First-principles data

* TeSe2 [C2], freestanding sheet, 1 ML: HISS calculated smallest valence-to-conduction band gap at the same k-point 3.093 eV, directional harmonic mean hole mass ⟨1/mh*⟩⁻¹ 1.318 m_e
* barium gold nitride Ba2AuN [R-3m], (11-20) slab, 6.0 Å thick: HSE12s+SOC calculated smallest valence-to-conduction band gap at the same k-point 0.897 eV
* stannite-type Cu2HgSiTe4: HSE12 calculated smallest valence-to-conduction band gap at the same k-point 1.124 eV
* lithium scandium iridium antimonide LiScIrSb [F-43m]: r2SCAN+D3(BJ)-ATM calculated smallest valence-to-conduction band gap at the same k-point 1.365 eV
* magnesium carbide MgC2, (110)-oriented film, around 14 Å in thickness: hybrid DFT (HSE06) calculated smallest valence-to-conduction band gap at the same k-point 3.570 eV
* BeSnSb2 [I-42d], (110) surface, 14.9 Å film: GW (G0W0@r2SCAN) calculated smallest valence-to-conduction band gap at the same k-point 0.943 eV
* cesium silver fluoride Cs3AgF4 [Immm], (100) slab, 6.0 Å thick: hybrid DFT (HSE06) calculated smallest valence-to-conduction band gap at the same k-point 2.683 eV
* beryllium zinc sulfide BeZnS2 [Pna21], (100) slab, 15.5 Å thick: hybrid DFT (HSE06) calculated smallest valence-to-conduction band gap at the same k-point 4.325 eV
* lithium copper chloride Li3CuCl4 [R3m], (11-20) slab, 5.7 Å thick: DFT (r2SCAN) calculated smallest valence-to-conduction band gap at the same k-point 3.074 eV
* Bi5SbS4Te5 [Cm]: HSE06+D3(BJ) calculated smallest valence-to-conduction band gap at the same k-point 1.218 eV, directional harmonic mean hole mass ⟨1/mh*⟩⁻¹ 0.164 m_e
* intermetallic CaZnSn (110) surface [F-43m], 9.3 Å thick: hybrid DFT (HSE06) calculated smallest valence-to-conduction band gap at the same k-point 0.517 eV
* yttrium scandium nitride YSc2N3 [Cmcm]: DFT (r2SCAN) calculated smallest valence-to-conduction band gap at the same k-point 0.906 eV
* calcium indium nitride Ca3InN3 [P63/m], (0001) slab, 12.5 Å thick: HISS+SOC calculated smallest valence-to-conduction band gap at the same k-point 2.304 eV
* ordered In0.2Ga0.8As0.2Sb0.8 (010) surface [Cm], 8.6 Å thick: DFT (r2SCAN) calculated smallest valence-to-conduction band gap at the same k-point 1.130 eV
* calcium nickel oxide CaNiO3 [R-3c], (11-20) slab, 5.3 Å thick: hybrid DFT (HSE06) calculated smallest valence-to-conduction band gap at the same k-point 1.292 eV
* lead cadmium tin selenide Pb2Cd2SnSe5 [R-3m]: DFT (LDA) calculated smallest valence-to-conduction band gap at the same k-point 0.375 eV